Computed values

O_ad on free-standing ML 2H-WS2 at 2% tensile biaxial strain / r2SCAN+rVV10 (remark: not checked against measurements) / neutral-state formation energy with gaseous O2 as the reference phase -0.47 eV
F at the Se position paired with a vacancy of Se across the layer in a free-standing 2H-WSe2 monolayer / HSE06 (remark: not checked against measurements) / zero-charge defect formation energy, reservoirs F2 gas and elemental solid Se 2.48 eV
C on S's site beside C on S's site in the same plane in free-standing monolayer 2H-MoS2 / r2SCAN+rVV10 (remark: not checked against measurements) / formation energy when neutral (from graphite and α-S) 7.72 eV